Calculated properties

Formula & Symmetry & Case & Method & Remark & Result \\
\hline
B1 AmP(110) surface & - & 11.9 Å thick film & PBEsol+SOC & - & work function 3.3 eV \\
Ca$_2$Pt$_2$GaSn$_3$ & Cm, monoclinic & - & DFT (r2SCAN) & - & density of states within about 0.4 eV of the Fermi level 0.316 states/eV per atom \\
IrCo6Ni & P-6m2 & - & MVS & - & density of states within about 0.4 eV of the Fermi level 0.800 states/eV per atom; spin polarisation near the Fermi level -63.18 %; largest spin moment on one atom 1.918 μB \\
MgO & Ibam, orthorhombic & point defect $\mathrm{N_{O}}$ (site 1 of 3), 1/24 substitution & DFT (r2SCAN) & - & substitution energy 6.0 eV \\
Ba$_2$Zn$_2$PAsO & Cm, monoclinic & - & DFT (r2SCAN) & - & calculated smallest direct gap 1.184 eV \\
NbW$_5$Mo$_2$ & C2/m, monoclinic & neutral point defect $\mathrm{V_{W}}$ (next to 2 Mo, 1 Nb and 5 W), 24-atom supercell & hybrid DFT (HSE06) & - & density of states within about 0.4 eV of the Fermi level 0.453 states/eV per atom \\
CdIn$_2$SiAs$_4$ & I$\bar{4}$2m, tetragonal & - & hybrid DFT (HSE06) & - & shear modulus (Hill average) 32.83 GPa; Young's modulus (Hill average) 83.36 GPa; elastic constant C11 91.22 GPa; elastic constant C12 43.24 GPa; elastic constant C13 46.93 GPa; elastic constant C33 85.78 GPa \\
TiVPt$_6$ & P4/mmm, tetragonal & - & DFT-PBEsol & - & magnetic moment 0.2 μB/atom \\
NaLiMn$_2$Cl$_6$ & R3, rhombohedral & - & DD-RSH-CAM & - & magnetic moment 1.0 μB/atom \\
InGaWO$_6$(100) surface & P$\bar{4}$2$_1$m, tetragonal & 7.0 Å thick film & HISS+SOC & doubtful: the cells may differ in a second way, such as a distortion that only some of them made, so their differences needn't come from the stated change & electron affinity 4.8 eV \\
IrCo$_2$NiGa$_4$(11$\bar{2}$0) surface & R$\bar{3}$m, rhombohedral & 6.2 Å thick film & hybrid DFT (HSE06) & - & density of states within about 0.2 eV of the Fermi level 0.271 states/eV per atom; spin polarisation near the Fermi level 9.51 %; largest spin moment on one atom 1.853 μB \\
EuHg$_3$(0001) surface & P6$_3$/mmc, hexagonal & 7.6 Å thick film & DFT (r2SCAN) & not the ground state; doubtful & density of states within about 0.2 eV of the Fermi level 0.712 states/eV per atom \\
FeCo2Ni2 & R3m & (11-20) surface, 6.1 Å film & DFT (LDA) & - & magnetic moment 1.5 μB/atom \\
Ag5SF4 & I4/m & (110) surface, 11.0 Å film & DFT (r2SCAN) & - & density of states within about 0.2 eV of the Fermi level 0.422 states/eV per atom \\
ZrTiSn(001) surface & I4/mmm, tetragonal & 7.8 Å thick film & hybrid DFT (HSE06) & - & magnetic moment 0.7 μB/atom \\
Na$_3$CoO$_2$(100) surface & P4$_2$/mnm, tetragonal & 13.9 Å thick film & DFT (r2SCAN) & - & electron affinity 1.6 eV \\